First-principles data

1. In3AlGa2N6 (space group P31m, no. 157): DFT (PBEsol) (remark: doubtful) average high-frequency dielectric constant 7.327